Calculated properties

We ran r2SCAN meta-GGA on Na₃Mn₂P₃ [P-1, triclinic] and found that its maximum local magnetic moment is 3.76 Bohr magnetons, its μ_0M_s is 0.00 T and its min(E_non-FM) − EFM is -543 meV per magnetic atom.

We ran r2SCAN meta-GGA on the (130) surface of Nb4CrC4 [I4/m] and found that its WF is 3.78 eV.

We ran r2SCAN meta-GGA on HoRuB₂ [Pnma, orthorhombic] (remark: 4f levels left out) and found that its calculated Eg is 0.00 eV.

When PtSc₂S₄ [P-1, triclinic] is calculated with r2SCAN+rVV10, the calculated direct gap Eg^dir is 0.65 eV.

We ran r2SCAN meta-GGA on Mg₆RuO₈ [Fm-3m, cubic] and found that its density ρ is 4.13 g/cm3, its ΔE vs. competing phases is 38 meV per atom and its energy of cohesion is 5.20 eV atom⁻¹.

When Fe2NiPdAl4 [R-3m] is calculated with r2SCAN+rVV10, the atomic volume is 12.5 A^3/atom.

When Sc2AlSi2 [P4/mbm] is calculated with r2SCAN meta-GGA, the density ρ is 3.32 g/cm3, the energy of cohesion is 4.94 eV atom⁻¹ and the DOS at EF is 0.306 per eV per atom.

When NaLaTc2O6 [Pmn21] is calculated with HSE06 hybrid DFT, the ΔHf is -2.18 eV atom⁻¹.

When Ti2MnAl [F-43m] is calculated with r2SCAN meta-GGA, the atomic volume is 15.7 A^3/atom.

We ran r2SCAN meta-GGA on the (111) surface of FeIr5 [Cmmm] and found that its WF is 4.92 eV.

We ran r2SCAN+rVV10 on ordered GeSe₀.₈S₀.₂ [Pnma, orthorhombic] and found that its calculated Eg is 0.39 eV.

We ran r2SCAN+rVV10 on Be₂CON₂ [Pmn2₁, orthorhombic] and found that its ΔHf is -1.42 eV atom⁻¹.